DFT results

## (0001) rhombohedral Sb2TeSe2 surface (R-3m, no. 166)
r²SCAN+rVV10 results
ionization energy: 5.41 eV

## double perovskite cesium sodium scandium chloride
the Bethe-Salpeter equation (on r²SCAN's bands, from G0W0's gap) results
theoretical photon energy of the first bright exciton (counted from G0W0's gap): 5.90 eV

## trigonal Sn2Sb2Se5 (P-3m1, no. 164)
r²SCAN+rVV10 results
electrons' distance to the next band at their edge: 0.85 eV
holes' least distance to the next band, among the states near their edge: 0.36 eV
hole mass in the lightest direction: 0.18 mₑ
hole mass in the heaviest direction: 0.34 mₑ
distance from the holes' edge to the other spin's: 0.00 eV
holes' distance to the next band at their edge: 1.48 eV

## tetragonal Sc5Pt4Hg (P4/mmm, no. 123)
r²SCAN results
shear modulus: 40 GPa
Young's modulus: 110 GPa

## orthorhombic Sc3Sn7 (Cmmm, no. 65)
r²SCAN results
formation energy: -0.38 eV/atom

## (001) monoclinic Nb2CuSi2 surface (C2/m, no. 12)
r²SCAN+rVV10 results
surface energy: 2.17 J/m2

## Cd2Zn2Te3Se (C2)
r²SCAN+rVV10 results
shear modulus: 19 GPa
Young's modulus: 51 GPa

## hexagonal NbVInC (P6_3mc, no. 186)
r²SCAN results
net magnetic moment: 0.00 μB/atom

## K2ZnGeTe4 (I-42m)
HSE06 results
theoretical band gap: 1.11 eV

## (100) cubic CuCo4Se8 surface (F-43m, no. 216), spin polarisation off
r²SCAN results
work function: 5.48 eV

## Hf2AlC MAX phase
LDA results
bulk modulus: 150 GPa

## LuTa3O9 (P21/m)
r²SCAN results
bulk modulus: 154 GPa

## ullmannite-type BiIrSe
HSE06 results
theoretical band gap: 1.20 eV

## Cr3BO6 (Pnma), double counting: following, kelvin: 600
r²SCAN+DMFT at 600 K results
magnetic ions' share of the states at the poorer edge of the gap by DMFT, taken as 0 if there is no gap or a wide band sets it: 74 %

## monoclinic Ba7W4O19 (C2/m, no. 12)
HSE06 results
volume: 14.9 Å³/atom

## monoclinic As2Se2S (C2/m, no. 12)
r²SCAN+rVV10 results
bulk modulus: 25 GPa